Computed values

Calculations on ulexite (NaCaB5O6(OH)6·5H2O) with HSE06+D3 yield a formation energy of -1.7 eV per atom.